First-principles data

r2SCAN run on amorphous Al2O3 with surface OH, after rearrangement, recoil ejection of OH from the surface, kick along the outward normal to the group OH as a whole, which has 1 O-Al bond to the surface and whose O lies 0.41 Å below the highest atom, 1.11 nm² cell at 0 K (remark: a learned potential made the glass) finished: length of its O-Al bond to the surface (before the kick) = 1.74 Å, O-H bond length within the group (before the kick) = 0.97 Å, total Bader charge of the group (before the kick) = -0.79 e, Bader charge of the kicked O (before the kick) = -1.44 e, mean Bader charge of the Al bonded to it (before the kick) = 2.47 e